Calculated properties

Ag-Cu-Ga compound AgCuGa (space group #187), neutral silver-on-copper antisite (AgCu), 36-atom cell; r2SCAN+D3(BJ) (remark: doubtful); DOS within ~0.4 eV of E_F 0.270 states/eV per atom
cesium niobium iodide (Cs2NbI6) (space group #225); DFT-LDA; DOS within ~0.4 eV of E_F 0.680 states/eV per atom
ScHf3Al8 (space group P3m1); AM05; DOS within ~0.4 eV of E_F 0.420 states/eV per atom
Ta-Mo compound Ta4Mo3 (space group #166), hafnium-for-tantalum substitution (HfTa) (site 1 of 2), 1 in 16; OFR2; DOS within ~0.4 eV of E_F 0.844 states/eV per atom
Ga2Sc4CN (space group #164); r2SCAN+SOC; DOS within ~0.4 eV of E_F 0.414 states/eV per atom
LaYPd2 (space group P4/mmm); r2SCAN+rVV10; DOS within ~0.4 eV of E_F 0.729 states/eV per atom
CoPdZn6 (space group P4/mmm), Fe substituting for Pd, 1 in 4; DFT (PBEsol); DOS within ~0.4 eV of E_F 0.515 states/eV per atom; near-E_F spin polarization -10.65 %; total magnetic moment per cell 2.862 μ_B; maximum local spin moment 2.103 μ_B
NaCl-type ScS; DFT (PBEsol); DOS within ~0.4 eV of E_F 0.534 states/eV per atom
Li2ScMnS4 (space group P2/m), neutral Li-on-Mn antisite, 32-atom cell; hybrid DFT (HSE06); DOS within ~0.4 eV of E_F 0.022 states/eV per atom; near-E_F spin polarization 78.82 %; total magnetic moment per cell 10 μ_B; maximum local spin moment 3.998 μ_B
niobium manganese germanide (Nb2Mn3Ge) (space group #166); DFT (PBEsol); DOS within ~0.4 eV of E_F 1.059 states/eV per atom; near-E_F spin polarization 43.05 %; maximum local spin moment 1.055 μ_B
PtTe2 (space group P-3m1); SOGGA11 (remark: doubtful: it relaxed to a cell whose proportions differ from the given one's by over 8%); DOS within ~0.4 eV of E_F 0.427 states/eV per atom
titanium germanide (Ti3Ge) (space group #223), neutral titanium-on-germanium antisite (TiGe), 32-atom cell; DFT (r2SCAN); DOS within ~0.4 eV of E_F 1.264 states/eV per atom
Pt-Ni-Cu compound Pt4Ni3Cu9 (space group #38), neutral platinum vacancy (VPt) (next to 10 Cu and 2 Ni), 32-atom cell; DFT (PBEsol); DOS within ~0.4 eV of E_F 0.983 states/eV per atom; near-E_F spin polarization -5.86 %; maximum local spin moment 0.130 μ_B
copper tin antimonide (Cu4SnSb) (space group #216), neutral tin-on-antimony antisite (SnSb), 24-atom cell; BEEF-vdW; DOS within ~0.4 eV of E_F 0.323 states/eV per atom
Rh-Al compound Rh4Al (space group #87); r2SCAN+D3(BJ); DOS within ~0.4 eV of E_F 0.886 states/eV per atom
Mg3Pd2Ag3 (space group P-62m); MS-B86bl; DOS within ~0.4 eV of E_F 0.318 states/eV per atom